Calculated properties

1. Ta3VMn2Os2 in I4mm, #107: MACE-MPA-0 (machine-learned potential) bulk modulus K 268 GPa
2. Sc3GaN4 (010) surface in C2/m, #12, 7.8 Å thick: optB88-vdW theoretical band gap 0.69 eV